{"formula": "CsGaBiH", "sg": "P3m1", "xc": "r2SCAN", "lowest optical phonon at the zone centre (negative if imaginary) [cm⁻¹]": 57.00}